Task: estimate the transition-state theory on rev-vdW-DF2//r²SCAN+rVV10 result for the reaction O-[C3H9Si]* + MoCl5 → O-MoCl4* + [C3H9Si]Cl at a full inhibitor layer of (dimethylamino)trimethylsilane (bound by SiMe3(NMe2) + H* → SiC3H9* + C2H7N; 2.8 per nm²), less one molecule per cell, on a-SiO2 with an OH site density of 4.1 sites/nm² (10 Pa gas pressure, 1.45 nm² cell) (remark: not checked against measurements; an unconfirmed saddle; one patch of a glass that a learned potential made; the slab has a lower form; with estimated vibrations).
Answer: log10 of the rate constant from the adsorbed state in s⁻¹ at 400 °C -1.6

Q: What does transition-state theory on rev-vdW-DF2//r²SCAN+rVV10 give for the reaction SiH3(NSi2H6) → SiH3* + NSi2H6* (opening one of the surface's Si-Si bonds) on Si(100)-(2×1) with H-Si-Si-H surface dimers (one H per dimer atom) (10 Pa gas pressure, 1.18 nm² cell) (remark: this method missed its lab check on sticking probabilities; with estimated vibrations)?
A: The log10 of the rate constant from the adsorbed state in s⁻¹ at 250 °C is -5.9.